DFT results

LDA predicts that Lu3In2P5 (C2/m, monoclinic) has a mean distance from the P site to its 6 nearest neighbours of 2.723 Å.
PBEsol gives BaSrP4O12 (P2/m, monoclinic) a mean distance from the P site to its 6 nearest neighbours of 1.722 Å.